Simulation summary

Crystal  Space group  Case  Method  Remark  Substitutional energy [eV]
SnCuO$_{2}$  P4mm, No. 99  substitutional Cd impurity at the Cu site, 1 in every 8 substituted  DFT-LDA  doubtful: it includes the strain energy of another functional's geometry  -1.0
molybdenite (MoS$_{2}$)  P6$_{3}$/mmc, No. 194  substitutional Sc impurity at the Mo site, 1 in every 8 substituted  GGA-PBEsol  doubtful: it includes the strain energy of another functional's geometry  0.8
willemite-II Si$_{3}$N$_{4}$  I$\bar{4}$3d, No. 220  substitutional Ge impurity at the Si site, 1 in every 12 substituted  PBE+D3  doubtful: it includes the strain energy of another functional's geometry  2.5
Hf$_{2}$TiNb$_{3}$N$_{6}$  P3m1, No. 156  substitutional Se impurity at the N site (site 1 of 6), 1 in every 24 substituted  PET-OMAD-S (machine-learned potential)  -  5.2
SbNbS4  P-6m2  P substituting for S (next to 3 Sb), 1 in 16  PBE+D3(BJ)  -  1.0
SrGaAl2Si  P-3m1  Sn substituting for Ga, 1 in 8  GGA-PBE  -  -0.1
Zr$_{2}$N  P4$_{2}$/mnm, No. 136  substitutional Hf impurity at the Zr site, 1 in every 16 substituted  MACE-MPA-0 (machine-learned potential)  -  -0.1
CaMg$_{7}$Si$_{4}$  P$\bar{4}$3m, No. 215  substitutional Bi impurity at the Mg site (site 1 of 3), 1 in every 14 substituted  revPBE+D3(BJ)  doubtful: it includes the strain energy of another functional's geometry  1.4
ordered Sn$_{0.2}$Si$_{0.8}$C  P3m1, No. 156  substitutional Ga impurity at the Sn site, 1 in every 4 substituted  RPBE  doubtful: it includes the strain energy of another functional's geometry  -1.3
TiNiSi$_{4}$  R$\bar{3}$m, No. 166  substitutional Al impurity at the Si site (7-fold site), 1 in every 16 substituted  GGA-PBEsol  -  0.4
ordered Al$_{0.5}$Ga$_{0.5}$P  P$\bar{4}$m2, No. 115  substitutional As impurity at the P site, 1 in every 16 substituted  MACE-MPA-0 (machine-learned potential)  -  0.2
beta-HGaO$_{2}$  Pmn2$_{1}$, No. 31  substitutional Mg impurity at the Ga site, 1 in every 8 substituted  PBEsol+D3  doubtful: it includes the strain energy of another functional's geometry  0.5
ordered W$_{0.75}$Mo$_{0.25}$S$_{2}$  Pmm2, No. 25  substitutional Fe impurity at the W site (site 2 of 3), 1 in every 6 substituted  PBE+D3(BJ)  -  2.7
GaAl$_{5}$N$_{6}$  Cm, No. 8  substitutional O impurity at the N site (site 2 of 6), 1 in every 18 substituted  GGA-PBE  -  0.0
Y$_{3}$In$_{2}$N$_{5}$  R$\bar{3}$m, No. 166  substitutional Cd impurity at the In site, 1 in every 6 substituted  GGA-PBE  -  1.5
HfNbS$_{4}$  P$\bar{3}$m1, No. 164  substitutional Ta impurity at the Nb site, 1 in every 4 substituted  GGA-PBE  doubtful: it includes the strain energy of another functional's geometry  -0.1
ZrTiTaN$_{3}$  P3m1, No. 156  substitutional W impurity at the Ta site, 1 in every 4 substituted  MACE-MPA-0 (machine-learned potential)  -  1.5
Mg$_{2}$PdAg  Cmmm, No. 65  substitutional Cd impurity at the Ag site, (110)-oriented, in-plane biaxial strain of +1.2%, 1 of 8 sites doped  GGA-PBE  -  0.2
rhombohedral Al$_{4}$C$_{3}$  -  substitutional As impurity at the C site (5-fold site), (0001)-oriented, in-plane biaxial strain of +1.5%, 1 of 12 sites doped  AM05  doubtful: it includes the strain energy of another functional's geometry  2.5
ordered Cd$_{0.5}$Zn$_{0.5}$S  P$\bar{4}$m2, No. 115  substitutional Ga impurity at the Cd site, 1 in every 8 substituted  GGA-PBEsol  -  0.9
HfO2  P42/nmc  Ta substituting for Hf, under +0.5% of biaxial strain in the (001) plane, 1 in 8  GGA-PBEsol  doubtful  3.7
CoNi$_{3}$Si$_{8}$  Pm$\bar{3}$m, No. 221  substitutional Ag impurity at the Ni site, 1 in every 6 substituted  PET-OMat-S (machine-learned potential)  -  3.2
ordered Ta$_{0.5}$Nb$_{0.5}$Al$_{3}$  C2/m, No. 12  substitutional Ga impurity at the Al site (next to 8 Al, 2 Nb and 2 Ta), 1 in every 18 substituted  PET-OMAD-S (machine-learned potential)  -  0.0
ordered AlAs$_{0.5}$Sb$_{0.5}$  P$\bar{4}$m2, No. 115  substitutional S impurity at the As site, 1 in every 8 substituted  PBEsol+D3(BJ)  doubtful: it includes the strain energy of another functional's geometry  -0.1
stishovite (SiO$_{2}$)  -  substitutional F impurity at the O site, 1 in every 16 substituted  SevenNet-l3i5 (machine-learned potential)  -  1.2
GeSb$_{2}$Te$_{4}$  R3m, No. 160  substitutional Bi impurity at the Te site (next to 3 Sb), 1 in every 16 substituted  rev-vdW-DF2  -  0.2
TiSnSe4  P-3m1  Sb substituting for Se (next to 3 Ti), 1 in 16  r2SCAN+rVV10  doubtful: it includes the strain energy of another functional's geometry  2.1
zinc-blende AlAs  F-43m  Ge substituting for As, 1 in 27  DFT-LDA  doubtful: it includes the strain energy of another functional's geometry  2.0
NaSn$_{2}$As$_{2}$  R$\bar{3}$m, No. 166  substitutional Si impurity at the As site, 1 in every 14 substituted  GGA-PBEsol  doubtful: it includes the strain energy of another functional's geometry  1.3
pyrite-type ZnSe$_{2}$  Pa$\bar{3}$, No. 205  substitutional As impurity at the Se site, 1 in every 16 substituted  SevenNet-l3i5+D3(BJ) (machine-learned potential)  -  0.5
BeZn$_{3}$S$_{4}$  P3m1, No. 156  substitutional P impurity at the S site (site 2 of 4), 1 in every 16 substituted  DFT-LDA  doubtful: it includes the strain energy of another functional's geometry  2.8
GeFe$_{2}$O$_{4}$  Fd$\bar{3}$m, No. 227  substitutional Ga impurity at the Ge site, 1 in every 4 substituted  GGA-PBE  -  -1.1